* monoclinic ZrO2 (P21/c), Hf on Zr's site next to interstitial O, charge -1, spin 1/2, about C1 symmetry, nucleus: O with 3 Zr at 2.05 to 2.16 Å, 2.51 Å from the atom with the most spin: r2SCAN on HSE06 geometries (remark: this charge is never the stable one; the sign means little, as η is near 1) ¹⁷O C$_Q$ 0.74 MHz
* bare, unpassivated (10$\bar{1}$0) GaN, surface Ga atom (bonded to 3 N, and to N of the adsorbate; level with the adsorbate-free surface's top heavy atom; Ga-N 1.86 to 1.96 Å, Ga-adsorbate N 2.01 Å) beside intact adsorbed Sn(NMe2)4, adsorbed at a surface density of 1.01 × 10¹⁴ per cm²: HSE06 ΔSCF on r2SCAN+rVV10 geometries (remark: its lab check passed, but had no case like this; its calibration, in a metal, may not carry over) E$_B$(Ga 2p3/2) (adsorbate-free surface E$_{vac}$ = 0, calibrated to one experimental line) 1121.53 eV
* Q³ α-cristobalite SiO$_2$(101) surface (4.9 SiOH nm⁻²), band of the Si-O stretch of OH bonded to Si (mixed with the motion of the slab's own bonds; bend of OH bonded to Si; 5 modes per cell) at the reacting site before the step O-Ru(C5H5)(CO)2* + H2O → O-Ru(OH)(CO)2* + CpH (earlier: RuCpEt(CO)2 binds at O-H and loses Et as C2H6), computational cell 1.6 nm² in area: r2SCAN+rVV10 (remark: not checked against measurements) IR band intensity per simulation cell (electric field along the surface normal) 200 km/mol
* Al$_2$O$_3$/GaN(0001), Ga vacancy (charge -3; 6.1 Å into the GaN from the interface at the Ga face (0001) of GaN; nearest its centre are N at 2.1 Å, N at 2.1 Å and N at 2.1 Å) in a stack: PBEsol on HSE06 geometries (remark: atoms' shifts narrowly missed their lab check; one small model of the interface; the glass has partly ordered) average initial-state N 1s BE shift due to the defect for 3 atoms 2.1 Å from its center -2.44 eV, N 1s ΔBE due to the defect (initial state, single atom, r = 2.3 Å from the defect centre) -2.35 eV, Ga 2p ΔBE due to the defect (initial state, single atom, r = 3.0 Å from the defect centre) -1.32 eV, defect-induced Ga 2p BE shift without final-state effects (mean of 6 atoms 3.1 Å from the defect center, lower signed value of the 2 site types there) -1.34 eV, initial-state contribution to the defect-induced Ga 2p binding-energy shift ΔE$_B$, averaged over 3 atoms 3.1 Å from the defect center (algebraically higher of 2 distinct shifts at that distance) -1.30 eV, average initial-state Ga 2p BE shift due to the defect for 2 atoms 3.2 Å from its center -1.33 eV
* 4H-SiC, (Ge$_\text{Si}$–Mg$_\text{Si}$) defect complex, at the h site of Si and the k site of Si, spin moment 3 μB in charge state +1 and 2 μB in charge state 0: HSE06 + one-dimensional multiphonon theory (remark: the pair isn't bound at some charges; such values missed their lab check badly, and real capture can be far faster) direct multiphonon hole capture cross-section at 300 K, charge state 0 3.2e-15 cm², direct multiphonon hole capture cross-section at 150 K, charge state 0 4.6e-15 cm², direct multiphonon hole capture cross-section at 450 K, charge state 0 2.6e-15 cm², nonradiative hole capture coefficient at 300 K, direct multiphonon emission, for a centre initially in charge state 0 3e-08 cm³/s, apparent activation energy E$_σ$ for hole capture at charge 0, from the cross-section near 300 K -0.01 eV
* ZrSi2 (Cmcm), free-standing 1.83 nm thick (001) film, 10 atomic layers, 300 K, current along [1-10]: PBEsol on rescaled r2SCAN geometries (remark: not checked against measurements) Sharvin conductance per width G$_{Sh}$/W at a Fermi-level offset of -0.2 eV 6.43 G₀/nm, Sharvin conductance per width G$_{Sh}$/W at a Fermi-level offset of -0.1 eV 5.88 G₀/nm, Sharvin conductance per width G$_{Sh}$/W at a Fermi-level offset of +0.1 eV 2.62 G₀/nm, Sharvin conductance per width G$_{Sh}$/W at a Fermi-level offset of +0.2 eV 1.75 G₀/nm
* Br-terminated Si(100)-(2×1) (one Br per dimer atom), one impact of a neutral 50 eV Ar atom, impinging along the normal, aimed 0.1 Å from the highest Si, with the line 0.77 Å from an Br atom 2.1 Å over the top and 0.10 Å from an Si atom in the top level, surface at 0 K, at maximum projectile force: PBEsol on r2SCAN geometries (remark: not checked against measurements; one trajectory, not a mean) potential energy relative to the slab at rest and the projectile at infinity 24.55 eV
* clean Ir(111), band of the skeletal bend at CH bonded to two C and Ir (mixed with the C-C stretch of CH3 bonded to C; the lower in wavenumber of 2 such; one mode per cell) at the reacting site after the step Pt(MeCp)Me3 → Pt(MeCp)Me2* + Me*, computational cell 1.0 nm² in area: rev-vdW-DF2 (remark: not checked against measurements; other bonds also changed, which the equation doesn't show; the product may have lower forms) IR band intensity per simulation cell (electric field along the surface normal) 0.0 km/mol
* amorphous In-Zn oxide (In:Zn = 2:1), O atom (bonded to 1 In and 3 Zn at 1.96 to 2.08 Å), defect-free, quenched sample 8: r2SCAN (remark: such values missed their lab check; a learned potential made the glass) electric quadrupole coupling constant C_Q of the O-17 nucleus -1.75 MHz, EFG asymmetry parameter η 0.87
* wurtzite Al$_{0.67}$Sc$_{0.33}$N(0001) film sandwiched between two W(110) electrodes under short-circuit boundary conditions, 8 cation planes thick, ordered alloy with zigzag chains of the rarer cation, bcc W strained to fit the film, abrupt single-domain model, with 1/3 N added for each outermost cation at its top interface, polarized toward the top interface: PBEsol on r2SCAN+rVV10 geometries (remark: not checked against measurements) shift in the top-electrode electron injection barrier, referenced to the stoichiometric interface 0.09 eV
* amorphous In-Ga-Zn-O (In:Ga:Zn = 3:2:1), O atom (bonded to 1 In and 2 Zn; 3.24 Å from the defect) at an O vacancy (charge +2; the missing O was bonded to 1 In, 1 Ga and 2 Zn; nearest metals Ga at 2.3 Å, Zn at 2.3 Å, Zn at 2.5 Å, In at 2.6 Å and Zn at 3.1 Å): LAK on r2SCAN geometries (remark: such values missed their lab check; a learned potential made the glass) electric quadrupole coupling constant C_Q of the O-17 nucleus 6.44 MHz
* the aqueous reaction H14F2Si10 (SMILES F[Si]1(F)[SiH]2[SiH2][SiH]3[SiH2][SiH]([SiH2]2)[SiH2][SiH]1[SiH2]3) + HOCl → HCl + H14F2OSi10 (SMILES F[Si]1(F)O[SiH]2[SiH2][SiH]3[SiH2][SiH]([SiH2]2)[SiH2][SiH]1[SiH2]3), undissociated molecules at 1 mol/L in pure water, no explicit solvent: r2SCAN-D4/SMD//B3LYP-D4 (remark: checked against only a few measurements) reaction Gibbs energy Δ$_r$G at 25 °C -427.5 kJ/mol
* wurtzite AlN (P6$_3$mc), (Y$_\text{Al}$–N$_\text{i}$) defect complex, charge +3, C1 symmetry, atom: the defect's N, with 2 N, 1 Al and 1 Y as neighbours: r2SCAN (remark: the structure may be metastable in r2SCAN) largest wavenumber from the one-atom partial Hessian (rest of the lattice frozen) 1174 cm⁻¹, ν̃_E (intermediate-stiffness axis, all other atoms fixed) 781 cm⁻¹, lowest principal Einstein frequency of the atom with the rest of the lattice held fixed 554 cm⁻¹
* the reaction Hf(HN(CH3)2)(N(CH3)2)3N* → Hf(N(CH3)2)3N* + HN(CH3)2* on Hf/N-terminated HfN(100): RPBE//rev-vdW-DF2 (remark: only an estimate, as no saddle converged) E$_a$ from the adsorbed reactant 0.17 eV
* ferroelectric Ta$_2$Bi$_2$SrO$_9$, Ru$_\text{Bi}$: HSE06 shortest Ru–O bond length, q = +5 1.65 Å, displacement of Ru from the lattice site in charge state +5 0.64 Å, shortest Ru–O bond length, q = +4 1.64 Å, displacement of Ru from the lattice site in charge state +4 0.61 Å, shortest Ru–O bond length, q = +3 1.62 Å, displacement of Ru from the lattice site in charge state +3 0.59 Å
* Ge(111):H (1 H per top Ge), etch step (*Ge)GeH(OH)2 + HCl(g) → *GeH + GeHCl(OH)2(g) (HCl breaking the last Ge-Ge back bond), simulation box with 1.25 nm² in-plane area: HSE06-D3(BJ)//r2SCAN+rVV10 with a ωB97M-V cluster correction (remark: not checked against measurements) reactant adsorption energy (negative if bound) -0.32 eV, reaction energy from separated reactants to separated products -0.09 eV, energy of reaction from infinitely separated reactants to surface-bound products prior to desorption -0.38 eV, desorption energy of the gas-phase product 0.29 eV